First-principles data

Task: estimate the DFT-r2SCAN result for Sr₂Fe₄GeP₃ [Amm2, no. 38].
Answer: mass density 5.16 g/cc, formation energy with respect to competing phases 56 meV/atom, cohesive energy 4.25 eV/atom and DOS at the Fermi level 0.52 per eV per atom

Q: What does DFT-r2SCAN give for PbPdF₈ [P1̄, no. 2]?
A: The V/N is 13.4 Å³/atom.

Q: What does DFT-r2SCAN give for europium borate (EuBO₃) [P2₁, no. 4]?
A: The E_form is -2.94 eV/atom.

Task: estimate the DFT-HSE06 result for Ba₂SrCu₃O₆ [C2/m, no. 12].
Answer: net spin moment 0.00 Bohr magnetons per atom

Task: estimate the DFT-HSE06 result for LiInSi2O6 [C2/c].
Answer: calculated band-gap energy 5.69 eV

Q: What does r2SCAN+U give for Tl2MnCrCl6 [P21/c]?
A: The spin polarisation of the current along its most favourable direction is 0.0 %, the largest altermagnetic band splitting is 0.00 eV, the average altermagnetic (AM) splitting of opposite-spin bands is 0.000 eV and the E(lowest non-altermagnetic order) − E(lowest altermagnetic order) is -4.6 meV per magnetic atom.

Q: What does DFT-r2SCAN give for NbRhSb [P63mc]?
A: The E_form is -0.46 eV/atom.

Q: What does r2SCAN+rVV10 give for Tl₅InTe₄ [P1̄, no. 2]?
A: The incompressibility is 20 GPa.

Task: estimate the DFT-r2SCAN result for V₂MoO₈ [C2/m, no. 12].
Answer: mass density 3.94 g/cc, formation energy with respect to competing phases 72 meV/atom and cohesive energy 5.68 eV/atom

Q: What does r2SCAN+U give for Rb2FeCrF6 [I4/mmm]?
A: The V/N is 15.1 Å³/atom.

When AuBr (phase not stated) is measured, the density is 7.9 g/cm³ and the cohesive energy is 494 kJ/mol (heats of formation).
Task: estimate the r2SCAN+rVV10 result for gold(I) bromide (AuBr) [Cmme, no. 67].
Answer: mass density 8.37 g/cc, formation energy with respect to competing phases 11 meV/atom and cohesive energy 2.75 eV/atom

Task: estimate the DFT-r2SCAN result for LiY₂Tl [Fm3̄m, no. 225].
Answer: incompressibility 52 GPa